DFT results

* K2MgCoH6 (space group P-3m1), (11-20)-oriented surface, slab thickness = 8.6 Å: HSE06 calculated band gap 0.0 eV
* Ge3Sn2SiN8 (space group Pm), neutral Si-on-Ge antisite (site 1 of 3), 28-atom cell, from the pure elements: r²SCAN formation energy -2.7 eV
* Sn2BiSb3Te8 (space group Cm), neutral Te vacancy (site 6 of 8), 42-atom cell: LDA calculated gap between filled and empty levels 0.129 eV
* Ge2Mg2Se2STe (space group Cm): B3LYP calculated band gap 1.6 eV
* Hf4TiC2N3 (space group Immm), (001)-oriented surface, slab thickness = 7.9 Å: TM calculated band gap 0.0 eV
* ordered Ba0.2Ca0.8Te (space group C2/m): PBEsol volume 33 Å³/atom
* CaCo2B2N (space group I4/mmm), (100) surface, 3.4 Å film: PBEsol surface energy 2.3 J/m2
* ordered Ta0.25Nb0.75B (space group Pm-3m): WC (remark: doubtful: it includes the strain energy of another functional's geometry) energy of mixing from TaB and NbB in the Fm-3m structure -1.485 meV/atom
* ordered La4As2.5P0.5 (space group I-4): PBEsol elastic constant C33 132.0 GPa, elastic constant C44 29.65 GPa, Poisson's ratio (Hill average) 0.274
* ThFe4P12 (space group Im-3): r²SCAN+SOC calculated widest gap near the Fermi level 0.802 eV, calculated gap between filled and empty levels 0.802 eV
* Ba2Au3Ga4Ge (space group P-4m2), neutral point defect Ge_Au (4-fold site), 30-atom host supercell: vdW-DF-cx density of states within about 0.4 eV of the Fermi level 0.454 states/eV per atom
* Sc2InN (space group Cmcm): AM05 (remark: doubtful: it includes the strain energy of another functional's geometry) formation energy -1.3 eV/atom
* Mn2ZnGa (space group P4/mmm), neutral point defect V_Ga, 32-atom supercell, referenced to the pure elements: MACE-MPA-0 (machine-learned potential) formation energy 2.1 eV
* Cs2BeO2 (space group C2/m), (010) surface, 8.8 Å film: HSE06 mean distance to the nearest neighbour 2.021 Å, distance between the film's outermost nuclei 6.417 Å, shortest distance between two atoms 1.509 Å
* orthorhombic calcium zirconate, point defect Cd_Zr, site fraction 1/8: LC-ωPBE (remark: doubtful) calculated widest gap near the Fermi level 5.319 eV
* B1 titanium carbide, point defect As_Ti, site fraction 1/16: PBEsol substitution energy 6.7 eV